Calculations on XeF2 adsorbed on fluorinated α-Al2O3(0001), with 15.3 bridging F per nm² (coverage 0.73 per nm², intact) with r²SCAN+rVV10 yield a surface distortion energy of 0.01 eV, an adsorbate distortion energy of 0.00 eV, an adsorbate-slab interaction energy, excluding deformation energies of -0.28 eV, a nonlocal correlation contribution to the adsorption energy (dispersion) of -0.18 eV, a change in zero-point vibrational energy on adsorption of 0.01 eV and a highest adsorbate harmonic frequency of 540 cm^-1. Calculations on SO2 adsorbed on bare Ru(0001) (coverage 0.99 per nm², intact) with r²SCAN+rVV10 yield a surface distortion energy of 0.10 eV, an adsorbate distortion energy of 1.00 eV, an adsorbate-slab interaction energy, excluding deformation energies of -3.61 eV, a nonlocal correlation contribution to the adsorption energy (dispersion) of -0.34 eV, a change in zero-point vibrational energy on adsorption of 0.03 eV and a highest adsorbate harmonic frequency of 827 cm^-1. Calculations on H2 adsorbed on amorphous SiO2 with 4.1 OH per nm² (coverage 0.69 per nm², intact) with r²SCAN+rVV10 (remark: one small patch, and a learned potential made the glass; the surface is metastable, as it has a lower form) yield a surface distortion energy of 0.00 eV, an adsorbate distortion energy of 0.00 eV, an adsorbate-slab interaction energy, excluding deformation energies of -0.11 eV, a nonlocal correlation contribution to the adsorption energy (dispersion) of -0.04 eV, a change in zero-point vibrational energy on adsorption of 0.07 eV and a highest adsorbate harmonic frequency of 4345 cm^-1. With r²SCAN+rVV10, we obtain for SiCl4 adsorbed on bare zinc-blende ZnS(110) (coverage 0.82 per nm², intact) (remark: at best metastable, as a reacted form is lower in r2SCAN+rVV10) a surface distortion energy of 0.03 eV, an adsorbate distortion energy of 0.02 eV, an adsorbate-slab interaction energy, excluding deformation energies of -0.61 eV, a nonlocal correlation contribution to the adsorption energy (dispersion) of -0.34 eV, a change in zero-point vibrational energy on adsorption of 0.01 eV and a highest adsorbate harmonic frequency of 623 cm^-1.